Computed values

- Ba$_{2}$AuP(110) surface [Fm$\bar{3}$m, cubic], 13.8 Å thick film: DFT-HSE06 ionization potential 3.13 eV
- MgCdHgS3 [Imm2], (010) surface, 8.2 Å film: DFT-HSE06 ionization potential 6.44 eV